DFT results

In on Hf's site near the interface of amorphous HfO2 on amorphous In2O3 (0.4 Å into the amorphous HfO2 from interface 1, at a site bonded to 6 O) was studied in HSE06 (remark: one site in one model; involves a charge at which the stack's own anions bond to each other; not converged with the cell's size; this method missed its lab check), where its (+1/-1) charge transition level above the VBM of amorphous In2O3 equals 1.52 eV, its CTL (+1/-1) depth below the a-In2O3 CBM equals 0.52 eV, its (+1/-1) charge transition level above the VBM of amorphous HfO2 equals 1.81 eV and its CTL (+1/-1) depth below the a-HfO2 CBM equals 3.74 eV.